Simulation summary

## Hf₂TiS₆ (hafnium titanium sulfide), neutral S-site vacancy (V_{S}) in a sheet, 36-atom cell
r²SCAN results
height between the outermost atoms: 3.068 Å
mean outward shift of the defect site's first shell of neighbours: 0.397 Å
largest shift of a host atom: 0.410 Å

## ordered CuAlSe₁.₅Te₀.₅ [C2, No. 5], Ag-on-Cu substitution (Ag_{Cu}), 25% Ag
evGW@r²SCAN results
calculated widest gap near the Fermi level: 2.007 eV
calculated gap between filled and empty levels: 2.007 eV

## ScYAsSb [R3m, No. 160]
SCAN+rVV10 results
density of states within about 0.4 eV of the Fermi level: 0.154 states/eV per atom

## graphite (carbon) [P6₃/mmc, No. 194], substitutional Co (Co_{C}) (site 1 of 2), 3.57% Co
PBEsol+DMFT results
largest lasting moment of a d shell in the paramagnet: 0.440 μB
largest instantaneous moment of a d shell: 1.401 μB

## In3NAsSb [Cm]
GGA-PBEsol results
volume: 25 Å³/atom

## bismuth vanadium tetraoxide(100) [C2, No. 5], 6.3 Å film
r²SCAN results
electron affinity: 4.7 eV

## Y2HfP3 [I4/mmm], neutral Hf-on-Y antisite, 30-atom cell
MS-PBEl results
density of states within about 0.4 eV of the Fermi level: 0.280 states/eV per atom

## ordered PdSe₀.₅S₁.₅ [Pc, No. 7], sheet, 3 layers
HSE results
ionization energy: 5.6 eV

## La₃GeN(100) [P4/mbm, No. 127], 7.0 Å film
r²SCAN results
surface energy: 0.7 J/m2

## ZrTa₂SiC₄(11-20) [P3m1, No. 156], 8.4 Å film
GGA-PBEsol results
density of states within about 0.2 eV of the Fermi level: 0.312 states/eV per atom

## MgCd₂S₃ (magnesium cadmium sulfide) [Cmc2₁, No. 36]
HSEsol+SOC results
calculated smallest direct gap: 2.761 eV

## SrCuO2 [Cmcm], (100) surface, 8.9 Å film
r²SCAN+D3(BJ)-ATM results
work function: 2.8 eV

## CaZrAsPO₈ [Cm, No. 8]
BEEF-vdW results
formation energy: -2.5 eV/atom

## intermetallic Sc₂Cu₂Zn(100) [P4/mbm, No. 127], 3.5 Å film
r²SCAN results
surface energy: 1.5 J/m2

## Ca4H3F5 [Pm]
GGA-PBEsol results
calculated band gap: 4.3 eV

## SrZnBiH (strontium zinc bismuth hydride) [P3m1, No. 156]
HSE results
calculated smallest direct gap: 1.065 eV

## Sr8SiGe3O16 [P1]
rigid-ion Morse (force field) results
shear modulus (Hill average): 32.13 GPa
Young's modulus (Hill average): 83.48 GPa
highest zone-centre vibration of the computed cell: 881.9 cm⁻¹
energy of mixing from Sr2SiO4 and Sr2GeO4 in the P21/c structure: 2.148 meV/atom
Poisson's ratio (Hill average): 0.299
longitudinal speed of sound in a polycrystal: 4.909 km/s

## intermetallic Ru₉Ir [P-6m2, No. 187]
r²SCAN results
lattice constant a: 2.707 Å
lattice constant c: 21.37 Å

## In3AlAs4 [R-3m]
r²SCAN results
density of states within about 0.4 eV of the Fermi level: 0.444 states/eV per atom

## Na2ZrCl6 [R-3], sheet, 4 layers
r²SCAN+D3(BJ)-ATM results
electron affinity: 4.3 eV

## ordered TiCl₁.₅I₁.₅ [Amm2, No. 38]
BEEF-vdW results
density of states within about 0.4 eV of the Fermi level: 0.910 states/eV per atom
spin polarisation near the Fermi level: 10.82 %
largest spin moment on one atom: 0.077 μB

## intermetallic Mg₂AgGa₈ [P4/mmm, No. 123], neutral antisite Ag on the Ga sublattice (Ag_{Ga}) (site 2 of 3), 33-atom cell, from the pure elements
GGA-PBEsol results
formation energy: -0.2 eV

## cobalt(II) tellurite(001) [Pnma, No. 62], 7.9 Å film
HSE results
remark: not the ground state
net magnetic moment: 0.6 μB/atom

## GeSi₄C [Imm2, No. 44], neutral antisite C on the Si sublattice (C_{Si}) (next to 1 Ge and 3 Si), 30-atom cell, from the pure elements
r²SCAN results
formation energy: 1.0 eV